Simulation summary

PBEsol run on Ni2AsSb (space group P-6m2), neutral Ni vacancy, 32-atom cell finished: density of states within about 0.4 eV of the Fermi level = 0.600 states/eV per atom
PBEsol run on CdTiH3F3 (space group #47), oxygen-on-fluorine substitution (1-fold site), 8.33% O-doped (remark: doubtful: the run may have ended in a false, metastable or unconverged electronic or spin state) finished: density of states within about 0.4 eV of the Fermi level = 0.123 states/eV per atom, spin polarisation near the Fermi level = 25.56 %, net spin moment of the cell = 0.651 μB, largest spin moment on one atom = 0.285 μB